Simulation summary

| crystal | space group | functional | computed band gap [eV] |
|---|---|---|---|
| Nb2V4O9 | P31 | HSE06 hybrid DFT | 1.05 |
| Zr2Mn3Bi | P63/mmc | r2SCAN meta-GGA | 0.00 |